Relaxed structures from a DFT study of interstitial Li at the perfect screw dislocation in InP (F-43m)

They can include metastable forms and reference structures, such as a clean host or a free molecule. Learned potentials proposed many of the starting structures, and made any amorphous part.

The defect in the dipole's cell (In288LiP288, charge -3), relaxed in r2SCAN:
577
Lattice="22.1075 -20.4519 2.0873 21.4886 20.4519 -2.0897 0 0 16.707" pbc="T T T"
In 31.328 10.646 -0.999
P 14.398 9.718 -0.821
P 28.902 9.838 -0.785
In 14.386 7.159 -0.73
P 19.25 6.365 -0.56
P 26.496 6.425 -0.604
P 21.65 9.8 -0.572
In 16.803 10.584 -0.647
In 24.059 10.677 -0.607
P 16.805 13.141 -0.611
In 26.464 14.119 -0.621
In 21.654 7.242 -0.53
P 24.054 13.234 -0.53
In 19.206 14.018 -0.505
P 19.183 16.571 -0.338
In 21.579 17.459 -0.305
In 35.163 0.333 0.042
In 42.354 0.411 0.035
P 21.47 20.004 -0.005
In 5.942 0.498 0.113
P 26.751 -3.801 0.394
In 14.697 -3.082 0.41
P 5.901 3.048 0.416
In 29.163 -2.917 0.473
In 37.418 3.756 0.484
In 31.31 0.417 0.654
P 35.025 2.865 0.703
In 8.297 3.925 0.673
P 31.638 -7.197 0.836
P 12.349 -4.033 0.815
P 8.306 6.481 0.765
In 12.291 -6.55 0.854
In 32.554 7.22 0.931
P 10.75 9.791 0.99
In 10.743 7.224 1.098
P 32.551 9.784 1.053
P 9.843 -7.249 1.216
In 34.046 -6.373 1.226
P 30.12 6.46 1.247
In 13.179 10.579 1.233
P 34.014 -3.802 1.307
P 13.234 2.895 1.336
In 30.135 3.909 1.291
In 27.698 10.719 1.328
P 15.621 6.329 1.392
P 27.703 13.278 1.43
P 11.137 -0.603 1.523
In 18.027 7.194 1.514
In 25.284 7.286 1.485
P 18.026 9.753 1.455
P 25.285 9.844 1.468
In 20.432 10.628 1.519
In 15.593 13.986 1.473
In 7.35 -2.865 1.589
P 27.737 3.008 1.631
In 15.633 3.766 1.55
P 22.877 6.408 1.563
P 20.426 13.184 1.579
In 22.832 14.064 1.58
P 4.945 -3.778 1.665
In 36.437 -3.055 1.655
P 20.498 2.963 1.712
In 22.891 3.85 1.711
P 22.8 16.616 1.759
In 13.465 0.378 1.926
P 18.227 -0.482 2.049
In 20.599 0.415 2.015
In 27.699 0.442 1.97
P 36.362 -0.515 2.112
P 25.322 -0.42 2.06
P 7.183 -0.343 2.139
In 38.756 0.381 2.141
In 2.354 0.456 2.108
P 20.802 -17.491 2.416
In 23.203 -16.603 2.417
P 23.103 -3.841 2.381
In 18.286 -3.028 2.369
In 25.502 -2.955 2.432
P 15.898 -3.916 2.513
P 38.668 2.923 2.53
In 4.712 3.877 2.524
P 23.182 -14.046 2.567
In 18.336 -13.262 2.618
In 25.591 -13.172 2.641
In 20.741 -9.829 2.616
P 20.734 -7.272 2.559
In 23.138 -6.394 2.559
P 15.929 -14.133 2.74
P 18.334 -10.705 2.68
P 25.592 -10.609 2.664
P 28.008 -7.164 2.708
In 15.899 -6.464 2.664
P 30.457 -3.731 2.687
In 28 -9.723 2.799
In 11.059 -2.975 2.785
P 9.548 3.191 2.784
In 13.487 -9.861 2.905
P 13.495 -7.311 2.949
In 30.433 -6.308 2.882
In 33.797 3.804 2.87
In 9.426 0.647 2.968
P 33.783 6.369 2.983
P 11.983 6.366 3.23
In 31.336 10.697 3.175
P 35.299 -7.322 3.289
In 8.638 -6.303 3.348
In 11.996 3.796 3.347
In 31.179 0.694 3.423
P 31.34 3.225 3.436
In 28.901 7.316 3.36
P 14.397 9.745 3.359
P 28.91 9.873 3.393
In 32.85 -3.003 3.466
In 14.4 7.185 3.45
In 16.808 10.594 3.532
P 8.665 -3.733 3.553
P 19.252 6.359 3.621
P 26.496 6.444 3.569
In 21.656 7.238 3.648
P 21.655 9.796 3.607
In 24.063 10.674 3.572
P 16.809 13.15 3.57
P 24.061 13.23 3.648
In 26.472 14.112 3.555
P 37.699 -3.915 3.712
P 16.873 2.923 3.687
In 26.506 3.886 3.695
In 19.213 14.025 3.675
In 3.715 -2.947 3.803
P 24.104 3.009 3.817
In 19.271 3.8 3.777
P 19.193 16.579 3.847
In 40.09 -3.029 3.856
In 21.592 17.468 3.879
P 14.576 -0.516 4.083
P 21.773 -0.446 4.139
P 28.944 -0.35 4.116
In 16.961 0.382 4.08
In 24.137 0.462 4.116
P 40.028 -0.482 4.166
P 3.53 -0.413 4.171
In 42.407 0.414 4.204
P 21.493 20.013 4.192
In 5.911 0.45 4.256
In 35.272 0.389 4.276
In 21.885 -2.991 4.445
P 24.414 -17.448 4.492
In 19.583 -16.652 4.534
P 19.493 -3.878 4.476
In 19.517 -6.429 4.641
P 26.738 -3.78 4.572
In 14.639 -3.049 4.571
P 5.946 3.02 4.585
P 19.56 -14.093 4.692
P 26.798 -14.015 4.736
In 21.967 -13.215 4.666
P 21.961 -10.656 4.708
In 24.37 -9.781 4.743
P 17.118 -7.305 4.746
P 24.362 -7.221 4.669
In 29.14 -2.877 4.657
P 32.952 -0.61 4.712
In 37.44 3.777 4.668
In 17.121 -9.857 4.781
In 26.77 -6.339 4.765
In 14.715 -13.269 4.859
In 29.202 -13.144 4.922
P 29.205 -10.591 4.908
P 35.038 2.899 4.873
In 8.337 3.967 4.88
P 14.715 -10.717 4.956
P 31.64 -7.244 5.013
In 12.244 -6.335 5.014
P 12.211 -3.761 4.958
P 8.312 6.506 4.954
In 31.636 -9.805 5.132
In 32.544 7.246 5.113
P 10.754 9.78 5.175
P 32.548 9.808 5.224
In 10.759 7.213 5.286
P 9.843 -7.191 5.395
In 34.089 -6.559 5.378
P 34.149 -4.037 5.434
P 30.102 6.516 5.448
In 13.181 10.566 5.438
P 13.234 2.855 5.495
In 30.071 3.975 5.535
In 27.693 10.731 5.509
P 15.619 6.322 5.568
P 18.027 9.754 5.632
P 25.285 9.842 5.649
P 27.702 13.284 5.616
In 15.613 3.753 5.73
P 22.875 6.407 5.745
In 18.022 7.193 5.691
In 25.282 7.282 5.668
In 20.434 10.63 5.696
In 15.592 13.979 5.658
P 4.963 -3.792 5.84
In 36.502 -3.083 5.815
In 7.382 -2.904 5.765
In 9.508 0.499 5.801
P 27.693 3.056 5.807
P 20.434 13.188 5.756
In 22.842 14.072 5.757
P 20.495 2.963 5.898
In 22.892 3.85 5.897
P 22.826 16.626 5.936
In 13.309 0.293 6.128
In 27.689 0.507 6.126
P 18.183 -0.477 6.202
P 36.553 -0.548 6.234
P 25.321 -0.402 6.23
In 20.561 0.412 6.196
P 7.153 -0.397 6.286
In 2.401 0.448 6.322
In 38.888 0.388 6.302
In 18.254 -3.021 6.535
P 20.809 -17.492 6.597
In 23.209 -16.61 6.601
P 23.099 -3.833 6.564
In 25.496 -2.938 6.614
P 23.186 -14.053 6.747
P 20.73 -7.265 6.741
In 23.134 -6.388 6.74
P 15.866 -3.902 6.666
P 38.684 2.918 6.704
In 4.735 3.859 6.677
In 18.339 -13.251 6.798
In 25.595 -13.182 6.826
P 25.584 -10.623 6.844
In 20.74 -9.821 6.796
In 15.887 -6.448 6.831
P 30.404 -3.809 6.824
P 15.931 -14.116 6.922
P 18.334 -10.694 6.862
P 27.986 -7.204 6.881
P 9.529 2.939 6.908
In 13.48 -9.832 7.048
In 27.996 -9.763 6.982
P 32.943 -0.623 6.96
In 33.739 3.782 7.04
P 13.475 -7.28 7.052
In 30.408 -6.369 7.05
P 33.764 6.352 7.15
In 11.085 -2.905 7.211
P 11.238 -0.402 7.306
In 32.837 -3.151 7.399
P 11.967 6.294 7.408
In 31.328 10.685 7.357
P 35.297 -7.337 7.513
In 8.635 -6.286 7.546
P 31.303 3.075 7.543
In 11.93 3.695 7.486
P 14.395 9.706 7.545
In 14.378 7.143 7.628
In 28.88 7.345 7.555
P 28.897 9.887 7.581
In 16.8 10.579 7.711
In 24.064 10.681 7.749
In 26.477 14.129 7.739
P 8.659 -3.734 7.774
P 19.249 6.362 7.799
P 26.488 6.443 7.758
In 21.653 7.24 7.828
P 21.654 9.8 7.786
P 16.805 13.137 7.752
P 24.064 13.238 7.829
P 37.693 -3.923 7.912
P 16.865 2.911 7.869
In 26.503 3.885 7.91
In 19.208 14.017 7.851
In 40.083 -3.032 8.039
In 3.749 -2.935 7.985
P 24.103 3.005 8.008
In 19.254 3.803 7.956
P 19.19 16.57 8.022
In 21.588 17.459 8.047
P 28.82 -0.442 8.228
In 35.136 0.322 8.206
In 31.122 0.614 8.246
P 14.66 -0.526 8.287
P 21.761 -0.437 8.327
In 16.998 0.364 8.291
In 24.15 0.456 8.309
P 40.012 -0.49 8.386
P 3.664 -0.394 8.359
In 42.388 0.41 8.395
P 21.501 20.005 8.35
In 6.095 0.479 8.491
P 19.473 -3.867 8.648
In 21.871 -2.985 8.624
P 24.429 -17.452 8.672
In 19.591 -16.643 8.715
P 26.724 -3.808 8.74
In 21.968 -13.216 8.841
P 24.354 -7.233 8.844
In 19.502 -6.421 8.819
In 14.651 -3.044 8.766
In 29.138 -2.946 8.828
P 5.936 3.025 8.773
In 37.393 3.734 8.827
P 19.562 -14.09 8.867
P 26.811 -14.03 8.916
P 21.958 -10.66 8.883
In 24.366 -9.789 8.921
P 17.097 -7.293 8.923
In 26.761 -6.36 8.939
In 14.694 -13.258 9.033
In 17.105 -9.849 8.958
P 34.986 2.822 9.007
In 8.37 3.791 9.008
In 29.22 -13.166 9.132
P 14.69 -10.696 9.121
P 29.213 -10.607 9.098
P 8.337 6.38 9.127
P 31.632 -7.239 9.19
In 12.287 -6.455 9.195
P 12.298 -3.948 9.205
In 31.642 -9.803 9.313
In 32.557 7.237 9.292
In 10.754 7.189 9.448
P 10.75 9.763 9.351
P 32.553 9.796 9.401
In 34.049 -6.438 9.543
P 9.848 -7.216 9.573
P 34.052 -3.876 9.56
P 30.114 6.509 9.607
In 13.169 10.586 9.592
P 13.189 2.825 9.687
In 30.135 3.976 9.685
P 15.602 6.302 9.75
In 27.684 10.708 9.704
P 18.016 9.742 9.813
P 25.273 9.836 9.83
P 27.685 13.259 9.798
In 15.573 14.002 9.82
In 15.576 3.727 9.9
P 22.867 6.4 9.925
In 18.006 7.179 9.867
In 25.272 7.28 9.851
In 20.422 10.622 9.873
P 20.418 13.179 9.936
In 22.824 14.06 9.933
P 4.99 -3.768 10.033
In 36.451 -3.034 9.976
In 7.416 -2.841 9.978
P 27.751 3.025 9.979
P 20.482 2.957 10.076
In 22.88 3.843 10.079
P 22.795 16.612 10.116
P 10.98 -0.772 10.19
In 13.262 0.259 10.271
P 18.173 -0.478 10.437
P 36.281 -0.504 10.36
P 25.372 -0.408 10.42
In 2.4 0.447 10.446
In 20.558 0.41 10.402
In 38.694 0.366 10.449
In 27.761 0.465 10.364
P 7.278 -0.329 10.59
P 23.108 -3.835 10.732
In 18.264 -3.023 10.732
P 20.811 -17.493 10.776
In 23.216 -16.609 10.777
In 25.511 -2.947 10.794
P 23.183 -14.052 10.923
P 20.728 -7.27 10.909
In 23.134 -6.389 10.913
P 15.873 -3.897 10.872
P 38.639 2.908 10.876
In 4.739 3.864 10.877
In 18.323 -13.269 10.97
In 25.594 -13.188 10.996
P 18.325 -10.708 11.029
P 25.586 -10.625 11.018
In 20.732 -9.828 10.969
In 15.886 -6.443 11.027
P 30.429 -3.787 10.994
In 31.429 0.584 11.013
P 15.912 -14.148 11.08
P 27.992 -7.194 11.056
In 27.995 -9.75 11.154
In 30.413 -6.343 11.228
P 9.547 3.086 11.208
In 33.781 3.769 11.22
In 13.487 -9.845 11.252
P 13.482 -7.298 11.284
P 33.784 6.34 11.323
In 11.071 -2.962 11.359
In 31.332 10.653 11.538
In 32.847 -3.029 11.629
P 11.98 6.335 11.596
P 35.277 -7.309 11.652
In 8.619 -6.332 11.715
In 9.548 0.56 11.688
P 31.358 3.071 11.714
In 11.976 3.753 11.695
In 28.906 7.284 11.747
P 14.382 9.749 11.721
In 14.387 7.181 11.803
P 28.905 9.84 11.763
P 26.495 6.432 11.929
In 16.794 10.598 11.883
In 24.048 10.663 11.929
P 16.786 13.157 11.922
In 26.451 14.097 11.911
P 8.646 -3.789 11.966
P 16.831 2.895 12.042
P 19.232 6.343 11.974
In 21.637 7.226 12.003
P 21.64 9.785 11.962
P 24.042 13.218 12.004
In 19.193 14.029 12.026
P 37.665 -3.897 12.063
In 3.714 -2.953 12.149
In 19.233 3.782 12.132
In 26.521 3.876 12.052
In 40.063 -3.024 12.201
P 24.118 2.999 12.174
P 19.161 16.583 12.197
In 21.563 17.465 12.224
P 29.181 -0.294 12.423
P 32.85 -0.719 12.548
P 14.441 -0.518 12.532
P 39.975 -0.476 12.491
P 3.523 -0.42 12.539
P 21.811 -0.447 12.493
In 16.858 0.352 12.466
In 42.367 0.41 12.531
In 24.191 0.452 12.486
P 21.439 20.012 12.529
In 35.13 0.296 12.6
In 5.905 0.442 12.623
P 24.435 -17.455 12.844
P 19.501 -3.881 12.825
In 21.894 -2.993 12.8
In 19.558 -16.661 12.881
P 26.784 -3.763 12.913
P 19.549 -14.1 13.041
In 21.957 -13.217 13.014
P 24.371 -7.214 13.016
In 19.518 -6.432 12.995
In 14.646 -3.038 12.957
In 29.2 -2.833 12.981
P 5.943 3.014 12.962
In 37.394 3.74 13.024
P 26.809 -14.027 13.088
P 21.957 -10.657 13.057
In 17.117 -9.865 13.133
In 24.368 -9.776 13.09
P 17.118 -7.312 13.094
In 26.782 -6.323 13.11
In 14.711 -13.287 13.208
P 35.002 2.839 13.223
In 8.332 3.966 13.245
In 29.223 -13.177 13.258
P 14.712 -10.733 13.297
P 29.214 -10.615 13.254
P 8.312 6.505 13.317
P 31.641 -7.236 13.363
In 12.25 -6.44 13.4
P 12.258 -3.887 13.406
In 31.636 -9.796 13.481
In 32.558 7.193 13.472
P 10.751 9.796 13.529
In 10.755 7.228 13.63
P 32.55 9.758 13.58
In 34.077 -6.48 13.739
P 9.833 -7.242 13.754
P 34.084 -3.96 13.761
P 30.135 6.393 13.794
In 13.17 10.605 13.793
P 13.188 2.814 13.904
In 30.142 3.825 13.902
P 15.601 6.299 13.921
In 27.682 10.699 13.868
In 18.006 7.181 14.042
In 25.276 7.267 14.024
P 18.014 9.744 13.98
P 25.273 9.825 14.003
In 20.42 10.624 14.047
P 27.677 13.251 13.97
In 15.576 13.998 14.013
In 7.345 -2.941 14.111
In 15.587 3.726 14.089
P 22.868 6.399 14.096
P 20.418 13.182 14.104
In 22.824 14.065 14.107
P 4.927 -3.807 14.204
In 36.447 -3.049 14.167
Li 31.41 0.438 14.188
P 20.493 2.956 14.24
P 27.719 3.033 14.158
In 22.892 3.843 14.241
P 22.792 16.619 14.283
P 18.198 -0.494 14.531
In 20.573 0.407 14.53
In 27.84 0.488 14.462
In 9.38 0.587 14.52
P 36.459 -0.52 14.612
P 25.44 -0.402 14.584
In 38.81 0.367 14.638
P 7.054 -0.439 14.709
In 13.31 0.303 14.698
In 2.34 0.454 14.652
P 20.797 -17.494 14.939
In 23.201 -16.611 14.937
P 23.129 -3.831 14.912
In 18.277 -3.034 14.894
P 15.892 -3.928 15.022
In 25.535 -2.945 14.96
In 4.71 3.883 15.025
P 23.183 -14.052 15.091
In 20.738 -9.827 15.148
P 20.739 -7.269 15.09
In 23.145 -6.387 15.089
P 38.669 2.91 15.056
In 18.325 -13.268 15.151
In 25.592 -13.173 15.164
P 18.331 -10.708 15.212
P 25.589 -10.613 15.188
P 28.005 -7.182 15.224
In 15.897 -6.477 15.188
P 30.446 -3.755 15.177
P 15.918 -14.144 15.273
In 28.002 -9.742 15.312
In 13.489 -9.894 15.412
P 13.497 -7.348 15.428
In 30.425 -6.313 15.391
P 9.509 3.035 15.356
In 33.717 3.702 15.42
P 33.763 6.293 15.514
In 11.041 -3.138 15.557
In 32.871 -2.986 15.782
P 33.011 -0.49 15.825
P 11.964 6.338 15.768
P 35.271 -7.29 15.882
In 8.611 -6.358 15.892
P 31.331 2.831 15.947
In 11.931 3.763 15.869
In 28.905 7.283 15.887
P 11.129 -0.611 15.964
P 8.605 -3.805 16.124
P 16.88 2.918 16.217
P 37.658 -3.903 16.265
In 3.704 -2.935 16.328
P 24.109 2.999 16.347
In 19.272 3.809 16.3
In 26.514 3.867 16.256
In 40.053 -3.026 16.396
P 21.791 -0.443 16.648
In 17.077 0.384 16.62
In 24.18 0.449 16.622
P 14.746 -0.552 16.671
P 39.973 -0.481 16.73
P 3.552 -0.398 16.709
P 28.966 -0.404 16.652
P 24.41 -17.446 17.017
P 19.496 -3.879 16.999
In 21.891 -2.989 16.968
In 19.574 -16.651 17.06
P 19.561 -14.094 17.218
In 21.967 -13.218 17.188
P 21.962 -10.66 17.234
P 24.365 -7.227 17.196
In 19.514 -6.433 17.17
P 26.8 -14.007 17.262
In 17.106 -9.872 17.312
In 24.371 -9.783 17.269
P 17.111 -7.315 17.275
In 26.776 -6.352 17.286
In 14.687 -13.297 17.394
P 29.21 -10.562 17.439
In 29.197 -13.114 17.462
P 14.695 -10.732 17.49
In 31.642 -9.764 17.661
